Calculated properties

| Compound | Symmetry | System | Functional | Result |
|---|---|---|---|---|
| triclinic indium gallium aluminum antimonide In<sub>2</sub>Ga<sub>3</sub>Al<sub>3</sub>Sb<sub>8</sub> | P1 | Te dopant on a Sb site (Te<sub>Sb</sub>) (site 6 of 8), 1/16 substitution | MACE-MPA-0 (machine-learned potential) | energy of substitution -0.24 eV |
| rhombohedral barium platinum sulfide Ba<sub>8</sub>Pt<sub>3</sub>S | R-3m | Sr dopant on a Ba site (Sr<sub>Ba</sub>) (next to 2 Pt and 1 S), 12.5% Sr doping | PBEsol | density of states N(E) averaged over approximately E<sub>F</sub> ± 0.4 eV 0.706 states/eV per atom |
| tetragonal MgLa<sub>2</sub>Y intermetallic | I-4m2 | (100) surface, d<sub>slab</sub> = 12.3 Å | r²SCAN+rVV10 | theoretical energy gap 0.00 eV |
| tetragonal Zr<sub>2</sub>Co<sub>2</sub>Sn intermetallic | P4/mbm | (100) surface, d<sub>slab</sub> = 7.1 Å | LDA | density of states N(E) averaged over approximately E<sub>F</sub> ± 0.2 eV 0.934 states/eV per atom |
| MgZnAl4O8 | R3m | neutral Zn vacancy, 56-atom cell | WC | total spin moment per cell 2 μB; largest local spin magnetic moment μ<sub>spin</sub> 0.148 μB |
| rhombohedral lithium gallium manganese oxide LiGaMn<sub>2</sub>O<sub>6</sub> | R3 | - | LAK | largest local spin magnetic moment μ<sub>spin</sub> 2.896 μB |
| monoclinic calcium magnesium selenide CaMg<sub>5</sub>Se<sub>6</sub> | C2/m | - | HSE06 | theoretical energy gap 3.04 eV |
| hexagonal magnesium platinum aluminum germanide Mg<sub>3</sub>PtAl<sub>3</sub>Ge<sub>2</sub> | P-62m | - | PBEsol | incompressibility 85 GPa |